Calculations on ordered Hf0.25Zr0.75O2 (space group Pmm2, orthorhombic) (+1% biaxial strain in the (010) plane) with GGA-PBE yield an energy relative to the unstrained cell of 1.638 meV/atom and a mean in-plane stress, positive in tension of 2.225 GPa. Calculations on orthorhombic tridymite (silica) (space group C2221, orthorhombic) (+1% uniaxial strain along [001]) with non-SCC DFTB (tight binding) yield an energy relative to the unstrained cell of 0.148 meV/atom and a uniaxial stress, positive in tension of 0.318 GPa. Calculations on GeSi2N4 (space group Imma, orthorhombic) (+3.38% shear strain between [010] and [001]) with WC yield an energy relative to the unstrained cell of 9.015 meV/atom and a shear stress of 9.584 GPa. With GGA-PBE, we obtain for ordered Hf0.5Zr0.25Ti0.25O2 (space group I-42m, tetragonal) (+3% biaxial strain in the (001) plane) an energy relative to the unstrained cell of 29.07 meV/atom and a mean in-plane stress, positive in tension of 13.65 GPa. Calculations on PtAg (space group P-6m2, hexagonal) (+2.25% uniaxial strain along [0001], other dimensions held) with EAM (force field) yield an energy relative to the unstrained cell of 6.190 meV/atom and a uniaxial stress, positive in tension of 5.428 GPa. Calculations on wakefieldite (cerium vanadate) (+0.8% biaxial strain in the (100) plane) with SevenNet-l3i5 (machine-learned potential) yield an energy relative to the unstrained cell of 1.375 meV/atom and a mean in-plane stress, positive in tension of 1.865 GPa. With rev-vdW-DF2, we obtain for ordered W0.5Mo0.5Te2 (space group Cm, monoclinic) (-1.6% uniaxial strain along [010]) an energy relative to the unstrained cell of 2.588 meV/atom and a uniaxial stress, positive in tension of -2.017 GPa. With GFN1-xTB (tight binding), we obtain for TiMoSe2S2 (space group P-6m2, hexagonal) (-3% biaxial strain in the (0001) plane, other dimensions held) (remark: doubtful: it relaxed to a cell whose proportions differ from the given one's by over 8%) an energy relative to the unstrained cell of 17.07 meV/atom and a mean in-plane stress, positive in tension of -5.249 GPa. Calculations on ZrNb4C2N3 (space group R3m) (+1.6% biaxial strain in the (0001) plane) with PET-MAD-S 1.6 (machine-learned potential) yield an energy relative to the unstrained cell of 6.859 meV/atom and a mean in-plane stress, positive in tension of 6.377 GPa. With DFT-LDA, we obtain for rock-salt sodium chloride (space group Fm-3m, cubic) (+1% uniaxial strain along [001]) an energy relative to the unstrained cell of 0.429 meV/atom and a uniaxial stress, positive in tension of 0.651 GPa. With PET-OMAD-S (machine-learned potential), we obtain for TaW3Si3Ge (space group Pmm2) (-0.8% biaxial strain in the (100) plane) an energy relative to the unstrained cell of 1.514 meV/atom and a mean in-plane stress, positive in tension of -2.191 GPa. Calculations on Ti4GeSi7 (space group C2) (+3% uniaxial strain along [001], other dimensions held) with r²SCAN yield an energy relative to the unstrained cell of 11.15 meV/atom and a uniaxial stress, positive in tension of 8.389 GPa. With PET-OMat-S (machine-learned potential), we obtain for Co3Ge2Se2 (space group R-3m) (-1.2% uniaxial strain along [0001]) an energy relative to the unstrained cell of 0.773 meV/atom and a uniaxial stress, positive in tension of -1.448 GPa. Calculations on InCu7O4 (space group C2/m, monoclinic) (+3.6% biaxial strain in the (001) plane, other dimensions held) with MACE-MPA-0 (machine-learned potential) yield an energy relative to the unstrained cell of 14.29 meV/atom and a mean in-plane stress, positive in tension of 4.021 GPa. With rev-vdW-DF2, we obtain for Ta2Nb4C3 (space group P-3m1, trigonal) (-1.5% uniaxial strain along [1-100]) (remark: doubtful: the cells may differ in a second way, such as a distortion that only some of them made, so their differences needn't come from the stated change) an energy relative to the unstrained cell of 1.206 meV/atom and a uniaxial stress, positive in tension of -2.273 GPa. With PET-OMat-S (machine-learned potential), we obtain for Cr2F5 (chromium(II,III) fluoride) (space group C2/c, monoclinic) (-2.25% uniaxial strain along [010], other dimensions held) an energy relative to the unstrained cell of 2.950 meV/atom and a uniaxial stress, positive in tension of -3.044 GPa. With PET-OMAD-S (machine-learned potential), we obtain for HfZr2CN2 (space group P3m1, trigonal) (-3% biaxial strain in the (11-20) plane, other dimensions held) an energy relative to the unstrained cell of 40.96 meV/atom and a mean in-plane stress, positive in tension of -19.76 GPa. Calculations on TiTaWCo9 (space group P3m1) (+2.4% uniaxial strain along [0001]) with PET-OMat-S (machine-learned potential) yield an energy relative to the unstrained cell of 8.188 meV/atom and a uniaxial stress, positive in tension of 8.977 GPa. Calculations on antiperovskite Ti3InN (+0.75% uniaxial strain along [110]) with vdW-DF-cx yield an energy relative to the unstrained cell of -0.217 meV/atom and a uniaxial stress, positive in tension of 0.315 GPa. With SevenNet-0 (machine-learned potential), we obtain for InP3O9 (indium metaphosphate) (space group Cc, monoclinic) (+1.6% biaxial strain in the (001) plane) an energy relative to the unstrained cell of 2.350 meV/atom and a mean in-plane stress, positive in tension of 1.675 GPa. Calculations on ordered In0.5Ga0.5P0.5As0.5 (space group Pmm2, orthorhombic) (-1.2% uniaxial strain along [010]) with GGA-PBE yield an energy relative to the unstrained cell of 1.110 meV/atom and a uniaxial stress, positive in tension of -1.144 GPa. Calculations on Fe5Co2PdNi2 (space group P4/mmm, tetragonal) (+1.5% uniaxial strain along [001]) with GGA-PBE (remark: doubtful) yield an energy relative to the unstrained cell of 0.889 meV/atom and a uniaxial stress, positive in tension of 0.821 GPa. Calculations on AuAgHg2 (space group Pmm2) (-2.25% biaxial strain in the (001) plane) with GGA-PBE (remark: doubtful: it includes the strain energy of another functional's geometry) yield an energy relative to the unstrained cell of 14.36 meV/atom. With GGA-PBEsol, we obtain for trirutile lithium hexafluorotitanate (-4.5% biaxial strain in the (001) plane) (remark: doubtful) an energy relative to the unstrained cell of 17.87 meV/atom.